Calculated properties

Mg₃Cd₃Zn₂O₈ (space group Pmm2) by LAK (remark: doubtful: it includes the strain energy of another functional's geometry) → formation enthalpy -1.99 eV/atom